DFT results

trigonal CaAs₂O₆ in P-31m
functional: an optimally tuned hybrid (PBE-based)
short-range HFX fraction α_SR (tuned): 27.4 %
mean-square spread of the Wannier orbital chosen for optimal tuning: 0.85 Å²

tetragonal CoNi₈ in I4/mmm, (411) face
functional: r2SCAN+rVV10
work function Φ: 4.75 eV

tetragonal Mo₅Si₃, (411) face
functional: DFT (r2SCAN)
γ_surf: 2.58 J/m²

olivine LiCoAsO₄
functional: hybrid DFT (HSE06)
calculated band-gap energy: 4.00 eV

Y3Fe2Ru4 in P-1, (100) surface
functional: r2SCAN+rVV10
γ_surf: 2.20 J/m²

γ''-NbNi3 in I4/mmm
functional: DFT (r2SCAN)
crystallographic density D_x: 9.26 g cm⁻³
energy relative to competing phases: 7 meV per atom
cohesive energy: 5.37 eV/atom
density of states at the Fermi level: 0.38 per eV per atom

1:2 ordered perovskite Ba₃MgTa₂O₉
functional: r2SCAN for the defects, against the other code's G0W0 band edges
p-type doping limit above the G0W0 VBM: 1.52 eV
n-type Fermi-level limit below the G₀W₀ conduction band edge: 0.21 eV

tetragonal ThPt₂Zn₄ in I4/mmm
functional: DFT (r2SCAN)
volume per atom: 16.6 Å³ per atom